DFT results

Compound & Symmetry & Case & Theory & Remark & Surface formation energy [J m⁻²] \\
\hline
CoNi₃ & P6₃/mmc, no. 194 & (0001) face, 8.0 Å thick & WC & doubtful: it includes the strain energy of another functional's geometry & 2.25 \\
ScAlO₃ & R3c, no. 161 & (112̄0) face, 7.6 Å thick & GGA-PBEsol & - & 1.61 \\
CuO & P4₂/mmc, no. 131 & (101) face, 10.2 Å thick & MACE-MPA-0 (machine-learned potential) & - & 0.54 \\
silver subfluoride (Ag₂F) & P3̄m1, no. 164 & (112̄0) face, 7.4 Å thick & PET-MAD-S 1.6 (machine-learned potential) & - & 0.76 \\
PtSn₄ & Ccce, no. 68 & (001) face, 12.8 Å thick & GGA-PBE & doubtful: it includes the strain energy of another functional's geometry & 0.58 \\
Ni2TlS2 & I4/mmm & (101) surface, 7.1 Å film & GGA-PBEsol & - & 0.49 \\
Sn₂Si₃C₂Ge₃ & R3m, no. 160 & (112̄0) face, 7.4 Å thick & r2SCAN meta-GGA & doubtful: it includes the strain energy of another functional's geometry & 0.63 \\
marcasite FeTe2 & Pnnm & (001) surface, 9.7 Å film & vdW-DF-cx & doubtful: it includes the strain energy of another functional's geometry & 1.33 \\
Mg2Zn4S3Te3 & Cm & (010) surface, 6.2 Å film & r2SCAN meta-GGA & - & 0.26 \\
GaAl₄PSb₄ & R3m, no. 160 & (112̄0) face, 4.3 Å thick & GGA-PBE & doubtful: it includes the strain energy of another functional's geometry & 0.45 \\
PdNi & R3̄m, no. 166 & (112̄0) face, 8.1 Å thick & GGA-PBE & - & 1.67 \\
NaMo₃S₃ & P6₃/m, no. 176 & (0001) face, 6.6 Å thick & SevenNet-0+D3(BJ) (machine-learned potential) & - & 1.27 \\
LaAgO₂ & P6₃/mmc, no. 194 & (112̄0) face, 7.7 Å thick & r2SCAN meta-GGA & doubtful: it includes the strain energy of another functional's geometry & 0.75 \\
CrSi2-type NbGe₂ & - & (0001) face, 6.8 Å thick & GGA-PBE & - & 1.77 \\
Al4PBi2Sb & P3m1 & (11-20) surface, 4.3 Å film & PET-OMAD-S (machine-learned potential) & - & 0.44 \\
Mg₄ZnO₅ & C2/m, no. 12 & (100) face, 8.6 Å thick & WC & doubtful: it includes the strain energy of another functional's geometry & 3.45 \\